DFT results

With r2SCAN+U, we obtain for MgNiO₂ [P4/mmm] a formation energy per atom of -2.16 eV atom⁻¹.
With r²SCAN, we obtain for neutral v_{C} in HfNbC₂ [R-3m] (μ_C at the C-rich limit) a defect formation enthalpy ΔH_f of 0.84 eV.
With RPA, on RPBE's structures, we obtain for the (112) surface of LaRh2B2N [I4/mmm] a CO adsorption energy E_ads calculated within the random-phase approximation (RPA) of -1.88 eV.
Calculations on Hf₂TiCo₂Si₃ [Cmcm] with r²SCAN yield a bulk modulus B_0 of 173 GPa.
With r2SCAN+rVV10, we obtain for Ti₃NbPb₂C₂ [P3m1] a volume per atom of 15.6 Å³/atom.
Calculations on pyrochlore Sc₂Ge₂O₇ with r²SCAN yield a net magnetization of 0.00 μ_B/atom.
Calculations on BaGeF₆ [R-3m] with HSE06 yield a calculated minimum direct band gap of 8.56 eV.
With r2SCAN+rVV10, we obtain for As₁₆S₁₇ [P1] a net magnetization of 0.00 μ_B/atom.
With r²SCAN, we obtain for a (10-12) slab of LiNiBi₂ [P-3m1] (nonmagnetic calculation) a surface energy of 0.54 J m⁻².
With r²SCAN, we obtain for a (100) slab of eta-Ta₂N₃ an energy of oxygen adsorption with the regularized-restored SCAN (r²SCAN) functional of -0.589 eV.
With r2SCAN+rVV10, we obtain for La₅Sb₄Br [Immm] a volume per atom of 33.7 Å³/atom.
Calculations on Bi₁₆AlO₁₈(SO₃)₇F [P1] (nonmagnetic calculation) with HSE06 yield a calculated minimum direct band gap of 3.68 eV and a volumetric mass density of 7.48 g/cm3.
With HSE06, we obtain for Tl₂SnO₃ [Pnma] a volume per atom of 18.0 Å³/atom.
With r²SCAN, we obtain for Pu2C3-type Th₂C₃ a γ (most stable face and termination) of 1.07 J m⁻² and a WF of the most easily formed facet in its most stable termination of 2.96 eV.
With r2SCAN+rVV10, we obtain for LaPt₄In₆ [I-42m] a volumetric mass density of 10.95 g/cm3, an energy relative to competing phases of 14 meV per atom, a cohesive energy of the solid of 4.78 eV atom⁻¹ and a DOS at the Fermi level of 0.18 per eV per atom.
With r2SCAN+rVV10, we obtain for a (10-11) slab of rhombohedral double perovskite Ba₂BiSbO₆ a surface energy of 0.96 J m⁻².
With r²SCAN, we obtain for a (1-10) slab of La₈Sc₇MoO₂₄ [P-1] a surface energy of 1.29 J m⁻².
Calculations on La₃Co₄B₄N₃ [I4/mmm] with r²SCAN yield a volumetric mass density of 7.29 g/cm3, an energy relative to competing phases of 43 meV per atom, a cohesive energy of the solid of 5.84 eV atom⁻¹ and a DOS at the Fermi level of 0.16 per eV per atom.
Calculations on Lu2Hf2O7 [C2/m] (start: r²SCAN) with G₀W₀@r2SCAN yield a minimum direct G0W0 band gap (r2SCAN starting point) of 6.64 eV and a ΔE_g (direct minus fundamental, G0W0 from r²SCAN) of 0.34 eV.
With HSE06, we obtain for chalcopyrite LiInTe₂ [I-42d] a calculated VBM–CBM gap of 2.32 eV. In the lab, it shows a band gap of 1.46 eV (chalcopyrite).
With r²SCAN, we obtain for a (01-12) slab of Fe₃Si₂ [R-3m] a work function φ of 4.61 eV.
Calculations on Mn₃Ga₂Al₂ [C2/m] with r²SCAN yield a volume per atom of 14.1 Å³/atom.
With r²SCAN, we obtain for CaTi₂O₅ [Pbam] a volumetric mass density of 3.80 g/cm3, an energy relative to competing phases of -7 meV per atom and a cohesive energy of the solid of 6.62 eV atom⁻¹.
With r2SCAN+rVV10, we obtain for Sr₃Zn₄Sn₄ [Immm] an elongation of the crystal's equilibrium form of 1.07, a flatness of the crystal's equilibrium form of 1.015, a largest {hkl} Wulff area fraction of 34 %, a weighted surface energy γ̄ (Wulff shape) of 0.83 J m⁻², a formation energy E_f of 5 nm NPs of -0.345 eV atom⁻¹ and a particle sphericity from the Wulff construction of 0.96.
With HSE06, we obtain for SmBi2O4Cl [P4/mmm] (remark: 4f levels left out) a calculated minimum direct band gap of 2.73 eV.
With r2SCAN+rVV10, we obtain for a (10-1) slab of Ba₂Sb₃ [P2₁/c] an ionization potential (IP) of 3.68 eV.
Calculations on LiCd₂GaTe₄ [I-4] with DD-r2SCANH with spin-orbit coupling yield an energy by which the lowest direct gap exceeds the band gap with the DD-r2SCANH functional of 0.00 eV.
Calculations on Zr₂SnO₂ [I4/mmm] with r2SCAN+rVV10 yield a net magnetization of 0.00 μ_B/atom.
Calculations on YHf2N3 [P-3m1] with r²SCAN yield a formation energy per atom of -1.91 eV atom⁻¹.
Calculations on gamma-GaSe [R3m] with HSE06 yield a HSE06 band gap of the free-standing monolayer of 2.93 eV.
Calculations on ilmenite-type MgGeO₃ with HSE06 with spin-orbit coupling where it matters, at 300 K yield an n-type DOS effective mass m_d* at the HSE06 level of 0.35 mₑ.
Calculations on RhSbAs [P2₁/c] with r²SCAN yield an electronic contribution to the dielectric constant from r2SCAN of 25.39.